bixbyite In2O3 in Ia-3, F on O's site next to Mg on In's site, charge +1, spin 1/2, on the In site with 6 O at a mean 2.18 Å, about C1 symmetry, nucleus: In with 6 O at 2.13 to 2.30 Å, 4.83 Å from the atom with the most spin by DD-PBE0 on HSE06 geometries → CQ(¹¹⁵In) -99.3 MHz, atomic spin population (Voronoi partitioning) 0.000 electrons